{"formula": "monoclinic In3GaAl2Sb5P", "sg": "Cm, No. 8", "case": "at the lattice parameters of In3GaAl2As5P", "xc": "r2SCAN", "mean electron effective mass [electron masses]": 0.29}